Computed values

1. Mo (Im-3m), substitutional-interstitial Ta-C pair (Ta on the Mo site), 108-site supercell, pair separation 3.53 Å, 2 common host neighbors, C coordinated by 6 Mo: r²SCAN shortest carbon-molybdenum distance 1.95 Å